At the DD-PBE0 level, H_O (one H in an O vacancy) in amorphous In2O3, modelled in 150-atom cells (Fermi level at the conduction band minimum, against ½O2 and ½H2) (remark: a learned potential made the glass; not checked against measurements; some of its traps are shallow in r2SCAN, and may ionise in a larger cell) shows a standard deviation of the formation energy over sites, charge state -1 of 0.89 eV.